Computed values

[r2SCAN+rVV10] H/Si(110) (H-capped everywhere but the reacting site), band of the bend of SiH bonded to three Si (4 modes per cell) at the reacting site before the step AsH3(g) → AsH2* + H* (at two bonded surface atoms (bare Si and bare Si)), 1.3 nm² cell: harmonic wavenumber (intensity-weighted mean) = 626 cm-1, harmonic wavenumber with D in place of H = 468 cm-1
[r2SCAN+rVV10] amorphous SiO2 with 4.1 OH per nm², band of the C-H stretch of CH2 bonded to C and N (the higher in wavenumber of 2 such; one mode per cell) at the reacting site before the step O-H* + O-Hf(NEtMe)3* → (O)2Hf(NEtMe)2* + HNEtMe (earlier: Hf(NEtMe)4 binds at O-H and loses NEtMe as HNEtMe), 1.5 nm² cell (remark: such values missed their lab check in r2SCAN+rVV10; one small patch, and a learned potential made the glass): harmonic wavenumber = 3003 cm-1, anharmonic wavenumber (Morse estimate) = 2865 cm-1, harmonic wavenumber with D in place of H = 2222 cm-1